First-principles data

When Ca₂MgPd₂ (Immm) (relaxed using the r2SCAN functional, a the shortest axis and c the longest) is calculated with r2SCAN + spin-orbit coupling + Boltzmann transport with a constant relaxation time (remark: the same calculation in r2SCAN missed its lab check on Hall coefficients for a constant mean free path; the mean Hall coefficient's sign depends on the scattering that is assumed), the initial slope dρ_H/dB of the ordinary Hall resistivity for B ∥ a at 295 K (negative if electron-like) is 0.052 ×10⁻¹⁰ m³/C, the low-field Hall coefficient R0 for H ∥ b at T = 295 K is -0.712 ×10⁻¹⁰ m³/C, the RH (ordinary, B → 0, B ∥ c, T = 295 K, negative if electron-like) is 0.058 ×10⁻¹⁰ m³/C and the 295 K ordinary Hall coeff. (low field, avg. over directions, − for electrons, + for holes) is -0.201 ×10⁻¹⁰ m³/C.
When monolayer WSSe (S-W-Se from bottom to top) on monolayer MoSe₂ with AbA BcB stacking (stacking notation starts at the bottom, capitals mark anions, common in-plane lattice imposed on the layers) is calculated with LDA (remark: not checked against measurements), the interlayer spacing d (between the facing atomic planes) is 2.941 Å, the potential step ΔV (upper minus lower vacuum) is 539.6 mV, the wavenumber of the rigid-layer shear mode is 20.4 cm⁻¹ and the layer-breathing mode (LBM) frequency for rigid layers is 29.7 cm⁻¹.
We ran r2SCAN+rVV10 on cleavage fracture on (10-10) planes in BN (boron nitride) (P6₃/mmc) (layered hexagonal phase, interplanar spacing of 1.44 Å at the cut, mixed B/N termination on both faces) and found that its rigid decohesion energy at an opening of 0.15 Å is 0.570 J/m^2, its rigid decohesion energy at an opening of 0.3 Å is 1.791 J/m^2, its rigid decohesion energy at an opening of 0.45 Å is 3.222 J/m^2, its rigid decohesion energy at an opening of 0.6 Å is 4.654 J/m^2, its rigid decohesion energy at an opening of 0.8 Å is 6.410 J/m^2 and its rigid decohesion energy at an opening of 1.05 Å is 8.260 J/m^2.
We ran ωB97M-V/SMD//B3LYP-D4 on the Si–N bond-breaking reaction between NH₃ and Si(NH₂)₂F-NHSiH₃ (silicon nitride in the cluster approximation) under aqueous conditions (3 additional explicit water molecules, 1 M etchant, associative mechanism) (remark: this method missed its lab check) and found that its relative electronic energy of the H-transfer transition state TS4 (separated reactants as zero) is -13.5 kJ mol⁻¹, its ΔEel for separated reactants → Int4 (adduct) is -25.3 kJ mol⁻¹, its electronic energy of the fifth transition state relative to the separated reactants (H transfer) is -13.0 kJ/mol, its fifth-intermediate (adduct) electronic energy referenced to the reactants at infinite separation is -27.9 kJ mol⁻¹, its electronic energy of the sixth transition state relative to the separated reactants (Si-N breaks) is -15.5 kJ/mol and its ΔEel(separated reactants → product complex) is -74.8 kJ mol⁻¹.